First-principles data

## alpha-Al2O3 in R-3c, P on Al's site, charge -1, spin 1/2, about C3 symmetry, nucleus: Al with 6 O at 1.79 to 2.06 Å, 2.96 Å from the atom with the most spin, mean of 3 alike
PBEsol on HSE06 geometries results
²⁷Al quadrupolar coupling constant: -3.53 MHz
net spin within the atom's Voronoi cell: 0.002 electrons

## 2H-AlN, Ge(N), charge +2, spin 3/2, about C3v symmetry, nucleus: Al with 3 N at 1.84 Å and 1 Ge at 2.40 Å, 2.4 Å from the atom with the most spin, mean of 3 alike
r2SCAN on HSE06 geometries results
²⁷Al quadrupolar coupling constant: 16.3 MHz
net spin within the atom's Voronoi cell: 0.157 electrons

## cubic C in Fd-3m, Al(C), charge 0, spin 1/2, about C3v symmetry, nucleus: Al with 4 C at 1.77 to 1.84 Å, part of the defect, 1.84 Å from the atom with the most spin
r2SCAN on HSE06 geometries results
²⁷Al quadrupolar coupling constant: 18.4 MHz
net spin within the atom's Voronoi cell: 0.051 electrons

## α-quartz SiO2 in P3221, Al on Si's site next to Al on Si's site, charge -1, spin 1/2, about C1 symmetry, nucleus: Al with 4 O at 1.70 to 1.81 Å, part of the defect, 1.81 Å from the atom with the most spin
PBEsol on HSE06 geometries results
²⁷Al quadrupolar coupling constant: 8.15 MHz
net spin within the atom's Voronoi cell: -0.006 electrons

## monoclinic HfO2, Al(Hf)-F(O) complex, charge +1, spin 1/2, on the O site with 3 Hf at a mean 2.08 Å, about C1 symmetry, nucleus: Al with 5 O at 1.84 to 2.00 Å, part of the defect, 2.91 Å from the atom with the most spin
PBEsol on HSE06 geometries results
remark: a lower, rearranged state exists
²⁷Al quadrupolar coupling constant: 9.81 MHz
net spin within the atom's Voronoi cell: -0.002 electrons